[DFT-PBEsol] cubic K1 S3 Ta1 (space group Pm-3m): atomic volume = 22.3 Å³/atom